Calculated properties

| Formula | Space group | System | Functional | Remark | Result |
|---|---|---|---|---|---|
| Ti4Mo(100) surface | I4/m | t_film = 10.7 Å | HISS | - | workfunction 3.75 eV |
| SrAuZn | Pnma | - | r2SCAN | - | bulk modulus 51 GPa |
| 2H-CdI2 | - | freestanding sheet, 1 layer thick | rev-vdW-DF2 | - | E_vac − E_CBM 4.12 eV |
| TiW2NbSe8 | P-6m2 | Sb substituting for W, 1 in 8 | r²SCAN+rVV10 | - | a 3.430 Å; unit-cell parameter c 25.81 Å; average distance from the dopant site to its 6 nearest neighbors 2.684 Å; volume change per atom 2.314 % |
| TaPd5Zn4 | P4/mmm | neutral tantalum-site vacancy (VTa), relative to the pure elements, supercell of 40 atoms | r2SCAN | - | defect formation enthalpy ΔHf 1.87 eV |
| Hg3Mg2S4Se | Imm2 | - | HSE06 | - | calculated band gap Eg 0.00 eV |
| ScPt2Si2(100) surface | P4/nmm | t_film = 11.6 Å | r2SCAN | - | surface energy σ 1.59 J/m2 |
| Zn3In2Ge3N8 | Pm | arsenic atom occupying a nitrogen lattice site (AsN) (site 2 of 8), 1 of 16 replaced | HSE06 | doubtful: it includes the strain energy of another functional's geometry | energy of substitution 1.42 eV |
| Ba2SeTe | P4/mmm | (110) surface, 13.5 Å film | PBEsol | - | surface energy σ 0.28 J/m2 |
| GdInO3 | P63cm | Zr substituting for In, 1 in 6 | r2SCAN | doubtful | total spin magnetic moment of the cell 41.66 Bohr magnetons; largest atomic spin magnetic moment 6.929 Bohr magnetons |
| TlSn2Br5 | Fmmm | indium atom occupying a tin lattice site (InSn), 1 of 8 replaced | r²SCAN+rVV10 | - | total spin magnetic moment of the cell 1 Bohr magnetons; largest atomic spin magnetic moment 0.353 Bohr magnetons |
| BaRuO3 | P63mc | fluorine atom occupying an oxygen lattice site (FO), 8.33% F-doped | r2SCAN | doubtful: the cells may differ in a second way, such as a distortion that only some of them made, so their differences needn't come from the stated change | density of states within about 0.4 eV of the Fermi energy 0.508 states/eV per atom |
| Ti5N | C2/c | - | MACE-MPA-0 (machine-learned potential) | - | G_Hill 33.55 GPa; polycrystalline Young's modulus (Hill) 93.04 GPa; highest phonon frequency at q = 0 for the cell used in the calculation 521.3 1/cm; Poisson's ratio (Voigt–Reuss–Hill average) 0.386; longitudinal wave speed cL in a polycrystal 6.222 km s⁻¹; speed of sound (shear waves, polycrystal) 2.677 km s⁻¹ |
| Cs6Fe2O5 | Cm | potassium atom occupying a cesium lattice site (KCs) (18-fold site), 1 of 12 replaced | r2SCAN | - | a 7.431 Å; unit-cell parameter b 12.24 Å; unit-cell parameter c 7.298 Å; average distance from the dopant site to its 2 nearest neighbors 2.806 Å; volume change per atom -1.801 % |
| Mg2Ir3Sb | P-3m1 | - | SevenNet-0 (machine-learned potential) | - | cell volume per atom 16.0 Å³/atom |
| FeBi2F8(010) surface | C2/m | t_film = 11.0 Å | r2SCAN | - | ionization potential (IP) 4.14 eV |